Computed values

r²SCAN with spin–orbit coupling + Boltzmann transport with a constant relaxation time predicts that L12 Rh3Nb (r2SCAN lattice parameters and atomic positions) (remark: the same calculation in r2SCAN missed its lab check on Hall coefficients for a constant mean free path) has an ordinary weak-field Hall coefficient at 295 K (negative if electron-like) of 2.80 ×10⁻¹⁰ m³/C.